[hybrid DFT (HSE06)] GeSb2Se2Te2 (Cm): theoretical largest energy gap near the Fermi level = 0.338 eV, theoretical energy of the lowest unoccupied state relative to the highest occupied state = 0.338 eV
[LAK] Ni2RhSc3SiGe2 (Amm2): electronic density of states near the Fermi level (within about 0.4 eV) = 0.475 states/eV per atom
[HSEsol] Sn2Al3CoZr3 (P-62m), (10-10) surface, 18.1 Å slab: electronic density of states near the Fermi level (within about 0.2 eV) = 0.291 states/eV per atom, spin polarization around the Fermi energy = 9.46 %, largest local magnetic moment (spin contribution) = 1.432 μ_B
[MS-B86bl] Ba3ScZr2O9 (P-3m1): electronic density of states near the Fermi level (within about 0.4 eV) = 0.595 states/eV per atom
[PET-OMAD-S (machine-learned potential)] SnW3V5 (Imm2): polycrystalline shear wave velocity = 2.330 km s⁻¹, Debye temperature derived from elastic moduli = 318.5 K
[MS-PBEl] La8SbP3Te4 (R-3m): electronic density of states near the Fermi level (within about 0.4 eV) = 0.413 states/eV per atom
[TASK] AlYO3 (Pnma), As dopant on an Al site, on 1 of 8 sublattice sites: theoretical largest energy gap near the Fermi level = 4.579 eV, theoretical energy of the lowest unoccupied state relative to the highest occupied state = 4.579 eV
[DFT-PBEsol] CuPd3, film, in (0001) orientation,, roughly 9 Å in thickness, outermost Cu sites occupied by Au: average nearest-neighbour interatomic distance = 2.670 Å, height difference Δz between the highest and lowest atoms = 7.017 Å, nearest-neighbour distance from a substitution site to the rest of the slab = 2.687 Å